Calculated properties

amorphous Ru50Zr50 with one Zr atom replaced by Ru (site average) was studied in DFT-r2SCAN (remark: not checked against measurements; a learned potential made the glass; only 1 site gave a value; sites were chosen for an easy hop of the host's atom), where its binding energy to a neighbouring Zr vacancy (positive if they attract) equals -0.16 eV and its barrier to hop into a neighbouring Zr vacancy equals 0.62 eV.
Mo on Zr's site in amorphous Ru50Zr50 (mean over sites) was studied in DFT-r2SCAN (remark: not checked against measurements; a learned potential made the glass; only 1 site gave a value; sites were chosen for an easy hop of the host's atom), where its binding energy to a neighbouring Zr vacancy (positive if they attract) equals -0.16 eV and its barrier to hop into a neighbouring Zr vacancy equals 0.66 eV.
amorphous Ru50Zr50 with one Zr atom replaced by Cu (site average) was studied in RPBE on r2SCAN geometries (remark: not checked against measurements; a learned potential made the glass; only 1 site gave a value; sites were chosen for an easy hop of the host's atom), where its binding energy to a neighbouring Zr vacancy (positive if they attract) equals -0.12 eV and its barrier to hop into a neighbouring Zr vacancy equals 0.31 eV.
Within PBEsol on r2SCAN geometries, amorphous Zr61Ni39 with one Zr atom replaced by Sb (site average) (remark: not checked against measurements; a learned potential made the glass; only 1 site gave a value; sites were chosen for an easy hop of the host's atom) is found to have a binding energy to a neighbouring Zr vacancy (positive if they attract) of 0.23 eV and a barrier to hop into a neighbouring Zr vacancy of 0.63 eV.